Calculated properties

[LAK] ordered Hf₀.₇₅Zr₀.₂₅N (P4/mmm), neutral zirconium on the hafnium site (site 2 of 2), 32-atom supercell: density of states N(E) averaged over approximately E_F ± 0.4 eV = 0.306 states/eV per atom